Computed values

r2SCAN+rVV10 run on tetragonal CoMn3Se4 [I-42m, #121] finished: largest site-resolved magnetic moment = 4.21 μ_B, magnetization = 0.12 T, energy by which FM order is favored over the best competing order = -178 meV per magnetic atom
r2SCAN+rVV10 run on CoFeCl6 [P2/m] finished: largest site-resolved magnetic moment = 3.95 μ_B, magnetization = 0.00 T, energy by which FM order is favored over the best competing order = -7 meV per magnetic atom
r2SCAN+U run on monoclinic CoThI4Br2 [C2, #5] (remark: the magnetic order is undecided) finished: largest site-resolved magnetic moment = 2.66 μ_B, magnetization = 0.00 T, energy by which FM order is favored over the best competing order = 0.0 meV per magnetic atom
PBE run on Fe3Sn [Pm-3m] finished: largest site-resolved magnetic moment = 2.41 μ_B, magnetization = 1.47 T, absolute spin polarisation at the Fermi level = 12 %, energy by which FM order is favored over the best competing order = 116 meV per magnetic atom [experiment: Fe3Sn (D0_19, P63/mmc): ordered moment 2.27 μB (for Fe, 77 K); Fe3Sn (P63/mmc): saturation magnetisation 1.48 T (300 K)]